Simulation summary

otherwise H-covered 4H-SiC(0001) with bilayer steps, reaction F* + H* → HF(g) (recombinative desorption) at an atom of a step's edge and a top atom bonded to it (C-F and Si-H), 2.62 nm² cell; r2SCAN+rVV10; R(F-H) in the transition-state geometry, new bond: 1.18 Å; TS bond length of the Si–H bond that is cleaved: 1.82 Å; TS bond length of the C–F bond that is cleaved: 1.97 Å; lower bound on the size of the imaginary frequency along the reaction coordinate at the TS: 1507 cm-1